First-principles data

Q: What does r2SCAN+rVV10 give for KO₂Y (R3̄m, #166)?
A: The rigidity modulus is 57 GPa and the E-modulus is 142 GPa.

Task: estimate the GGA-PBEsol result for Au₃CuHf₄ (Pmm2, #25).
Answer: rigidity modulus 25 GPa and E-modulus 72 GPa